Simulation summary

Ca4Pd3Cu (Pmm2) by r²SCAN -> a 3.991 Å, b-axis length 4.340 Å, lattice constant c 10.84 Å, density 4.804 g/cm³, mean nearest-neighbor separation 2.835 Å, average distance d<sub>avg</sub> from Cu to the 2 nearest atoms 2.566 Å
Sc2ZrO (P63/mmc), (10-10) surface, 10.9 Å film by r²SCAN -> surface energy per unit area 1.7 J m⁻²
rock salt gallium telluride (Fm-3m), Ga-site In, 1 of 27 replaced by GGA-PBEsol (remark: doubtful) -> ΔE<sub>sub</sub> -0.1 eV
3R beta-CuCNS by r²SCAN -> a 3.785 Å, lattice constant c 16.38 Å [measured: a = 3.856, c = 16.453 Å (β, 3R, single crystal, X-ray diffraction)]
O1-nickel dioxide, O-site Br, x_Br = 8.33% by optB88-vdW -> calculated width of the largest electronic gap close to E<sub>F</sub> 0.453 eV, calculated HOMO-LUMO gap 0.000 eV
InAg<sub>3</sub> (I4/mmm) by DFT-LDA (remark: doubtful: the k-mesh, or the interpolation on it, may be too coarse) -> density of states N(E) averaged over approximately E<sub>F</sub> ± 0.4 eV 0.303 states/eV per atom
Ag<sub>3</sub>Cu<sub>5</sub>Pd (Imm2) by MACE-MPA-0 (machine-learned potential) -> polycrystalline transverse sound velocity 1.894 km/s, θ<sub>D</sub> from the mean sound velocity 260.4 K
HPbOI (C2/m), 2D form, N = 3 layers by rVV10 -> energy of cleavage 0.5 J m⁻²
(11-20)-oriented PdBaP surface (P-6m2), 8.3-Å-thick slab by HSE (remark: doubtful: it includes the strain energy of another functional's geometry) -> surface energy per unit area 0.8 J m⁻²
PbAt2 (C2/m), I substituting for At, 1 in 24 by r²SCAN+rVV10 -> calculated width of the largest electronic gap close to E<sub>F</sub> 1.889 eV, calculated HOMO-LUMO gap 1.889 eV
(100)-oriented CuLaS<sub>2</sub> surface (Pnma), 14.3-Å-thick slab by vdW-DF-C09 -> CBM depth below vacuum 3.3 eV
AlWNbTi (F-43m) by vdW-DF3-opt2 -> density of states N(E) averaged over approximately E<sub>F</sub> ± 0.2 eV 0.345 states/eV per atom, average Fermi velocity 1.933 10⁵ m/s
(11-20)-oriented Sn<sub>2</sub>Pd<sub>3</sub>Sc<sub>2</sub> surface (R3m), 6.8-Å-thick slab by DFT-LDA -> density of states N(E) averaged over approximately E<sub>F</sub> ± 0.2 eV 0.605 states/eV per atom
In<sub>7</sub>As<sub>2</sub>Sb<sub>5</sub> (P1), In-site Ga (site 1 of 7), 1 of 14 replaced by HSE03+SOC -> calculated HOMO-LUMO gap 0.050 eV
(110)-oriented SnWV surface (I4/mmm), 8.9-Å-thick slab by GGA-PBEsol -> mean nearest-neighbor separation 2.608 Å, film thickness measured between the outermost atomic centers 7.382 Å, shortest interatomic distance 2.526 Å
(101)-oriented Cu<sub>5</sub>Ta surface (P4/mmm), 7.8-Å-thick slab by r²SCAN -> surface energy per unit area 2.0 J m⁻²